Simulation summary

LDA gives Ti3Co2Cu (space group P4/mmm) (+1.5% biaxial strain in the (001) plane) a magnetic moment of 0.00 μB/atom.